{"formula": "BaNiO6RhSr", "sg": "F-43m, no. 216", "xc": "HSE06", "remark": "doubtful", "calculated bandgap [eV]": 1.1}